formula & space group & system & theory & result \\
\hline
CdGeSb2Te5 & P3m1 & under biaxial strain of -2% in the (0001) plane & rev-vdW-DF2 & energy relative to the unstrained structure 5.469 meV atom⁻¹; ⟨σ$_∥$⟩ (tension positive) -1.472 GPa \\
ordered InP$_{0.5}$As$_{0.5}$ & P3m1 & - & B3PW91 & calculated bandgap 0.80 eV \\